DFT results

Q: What does vdW-DF-cx give for hexagonal Ag1 C12 (P6/mmm, #191) (remark: doubtful: it relaxed to a cell whose proportions differ from the given one's by over 8%; without LO-TO splitting)?
A: The top zone-centre optical mode is 1585 1/cm.

Q: What does DFT-PBEsol give for tetragonal Al1 As1 In2 P2 (I$\bar{4}$m2, #119) (remark: without LO-TO splitting)?
A: The top zone-centre optical mode is 395 1/cm.

Q: What does DFT (r2SCAN) give for orthorhombic Al12 Cu1 Ru1 (Amm2, #38) (remark: without LO-TO splitting)?
A: The top zone-centre optical mode is 437 1/cm.

Q: What does PET-OMat-S (machine-learned potential) give for cubic Mo2 Nb1 W1 (Fm$\bar{3}$m, #225) (remark: without LO-TO splitting)?
A: The top zone-centre optical mode is 243 1/cm.